Computed values

Task: estimate the r2SCAN result for RhSbTe (space group P2$_{1}$3).
Answer: field gradient Vzz (Te) 10.8 ×10²¹ V/m² and field gradient's asymmetry (Te) 0.00